formula & system & functional & mean B–C distance (defect B to 3 C neighbours) [Å] & length of the defect's F-Si bond [Å] & net spin magnetic moment [Bohr magnetons] \\
\hline
4H-SiC & B-F pair (B_Si–F_C), 4H polytype, charge 0, Cs symmetry & r2SCAN & 1.649 & 1.635 & 0 \\